| Crystal | Symmetry | System | Theory | Remark | Result |
|---|---|---|---|---|---|
| bare Al(111) slab | - | surface Al atom (bonded to 9 Al, and to O of the adsorbate; level with the adsorbate-free surface's top heavy atom; one of 2 alike) beside reacted Mo(CO)6 (split into C6MoO5 (on Al) and O (on Al)), adsorbed at a surface density of 0.91 × 10¹⁴ per cm² | r2SCAN on r2SCAN+rVV10 geometries | other products may be lower | Bader charge of Al (ground state) 0.71 e; Bader charge of Al (with the core hole, counting its charge) -0.52 e |
| α-Al2O3 | R-3c, rhombohedral | O self-interstitial neighboring substitutional Y on the Al site, net charge 0 e | DFT (r2SCAN) | - | Bader charge of Al (one atom 2.4 Å from the defect's centre) 2.51 e; Bader charge of O (one atom 2.6 Å from the defect's centre) -1.67 e; Bader charge of Al (one atom 2.8 Å from the defect's centre) 2.51 e; Bader charge of O (one atom 2.9 Å from the defect's centre) -1.63 e; Bader charge of O (mean over 2 atoms 3.2 Å from the defect's centre) -1.62 e; Bader charge of O (one atom 3.3 Å from the defect's centre) -1.67 e |
| wurtzite AlN | - | substitutional C on the N site neighboring substitutional C on the N site, charge 0, atom: Al with 2 N at 1.85 Å and 2 C at 1.94 to 1.97 Å, 1.9 Å from the defect | DFT (r2SCAN) | - | Bader charge of Al (ground state) 2.34 e; change in the Bader charge of Al (from the perfect crystal) -0.06 e |
| hydroxylated bixbyite Y2O3(111), with 3.1 bridging OH per nm² | - | Al atom (in C2H6Al; bonded to 2 C, and to 2 O of the surface) of the adsorbed product of the step O-H* + AlMe3 → O-AlMe2* + CH4, coverage 0.52 per nm² | r2SCAN on r2SCAN+rVV10 geometries | the product may have lower forms | Bader charge of Al (ground state) 2.37 e; Bader charge of Al (with the core hole, counting its charge) 2.59 e; adsorbate's gain of Bader electrons with the core hole (which overstates the charge transfer) 0.27 |